{"formula": "TiMnIrZn(110) surface", "sg": "F-43m", "case": "4.2 Å slab", "xc": "r²SCAN", "remark": "doubtful", "work function [eV]": 4.25}